First-principles data

Sc3SbO7 (space group R-3) by DFT (r2SCAN) → magnetic moment per atom 0.0 Bohr magnetons per atom
thorium monotelluride (space group P63/mmc) by r2SCAN+rVV10 → magnetic moment per atom 0.0 Bohr magnetons per atom
InPb (space group I41/amd) by DFT (r2SCAN) → magnetic moment per atom 0.0 Bohr magnetons per atom
NaAlMoO5 (space group Cc) by DFT (r2SCAN) → magnetic moment per atom 0.0 Bohr magnetons per atom
BaAuBi (space group P-6m2) by r2SCAN+rVV10 → magnetic moment per atom 0.0 Bohr magnetons per atom
lithium tetrafluoroantimonate (space group P21) by DFT (PBEsol) → magnetic moment per atom 0.0 Bohr magnetons per atom
TiWMoC3 (space group R3m) by DFT (r2SCAN) → magnetic moment per atom 0.0 Bohr magnetons per atom
BaCdS2 (space group Pnma) by DFT (r2SCAN) → magnetic moment per atom 0.0 Bohr magnetons per atom
ScICl4 (space group C2/c) by r2SCAN+rVV10 → magnetic moment per atom 0.0 Bohr magnetons per atom
MgNi6CdN2 (space group Fm-3m) by DFT (r2SCAN) → magnetic moment per atom 0.0 Bohr magnetons per atom
titania (space group I4/mmm) by DFT (r2SCAN) → magnetic moment per atom 0.0 Bohr magnetons per atom
Pd2CuZn (space group Fm-3m) by DFT (PBEsol) → magnetic moment per atom 0.0 Bohr magnetons per atom
RbInSe2 (space group P41212) by r2SCAN+rVV10 → magnetic moment per atom 0.0 Bohr magnetons per atom
Pb2NbW2O8 (space group Pmmm) by DFT (r2SCAN) → magnetic moment per atom 0.0 Bohr magnetons per atom
SrTeI (space group P21/c) by r2SCAN+rVV10 → magnetic moment per atom 0.0 Bohr magnetons per atom
calcium iodate (space group P21/c) by r2SCAN+rVV10 → magnetic moment per atom 0.0 Bohr magnetons per atom
CsBr4Cl (space group Pnma) by r2SCAN+rVV10 → magnetic moment per atom 0.0 Bohr magnetons per atom
Ca4IrN3 (space group Amm2) by r2SCAN+rVV10 → magnetic moment per atom 0.0 Bohr magnetons per atom
PtO2 (space group P-3m1) by hybrid DFT (HSE06) → magnetic moment per atom 0.0 Bohr magnetons per atom
Cs2AgGeCl5 (space group C2/m) by DFT (r2SCAN) → magnetic moment per atom 0.0 Bohr magnetons per atom
BaHf2SnO6 (space group R3m) by DFT (r2SCAN) → magnetic moment per atom 0.0 Bohr magnetons per atom
KNaBi2S4 (space group C2/m) by DFT (r2SCAN) → magnetic moment per atom 0.0 Bohr magnetons per atom
Li2ZnGe3 (space group P3m1) by DFT (r2SCAN) → magnetic moment per atom 0.0 Bohr magnetons per atom
MgBe2P2 (space group P-3m1) by LAK → magnetic moment per atom 0.0 Bohr magnetons per atom